Calculated properties

At the r2SCAN level, an oxygen vacancy in beta-gallium oxide (defect charge 0, O site with CN = 3, host d(O–Ga) = 1.84–1.94 Å) (remark: the vacancy's electrons may be shared out unevenly) shows an average partial charge from Bader analysis of 2 gallium atoms 1.6 Å away from the defect center of 1.32 e, a Q_Ga (Bader, single atom at r = 2.1 Å from the defect centre) of 1.89 e, a Q_O (Bader, single atom at r = 2.7 Å from the defect centre) of -1.31 e, an average partial charge from Bader analysis of 2 oxygen atoms 2.8 Å away from the defect center of -1.29 e, an average partial charge from Bader analysis of 6 oxygen atoms 2.9 Å away from the defect center of -1.30 e and an average partial charge from Bader analysis of 3 oxygen atoms 3.0 Å away from the defect center of -1.31 e.

At the r2SCAN level, a native gallium interstitial in cubic gallium arsenide (defect charge of +1) shows a Q_Ga (Bader, single atom at r = 0.0 Å from the defect centre) of 0.32 e, an average partial charge from Bader analysis of 4 gallium atoms 2.6 Å away from the defect center of 0.62 e, an average partial charge from Bader analysis of 6 arsenic atoms 2.9 Å away from the defect center of -0.67 e and an average partial charge from Bader analysis of 5 gallium atoms 4.7 Å away from the defect center of 0.67 e.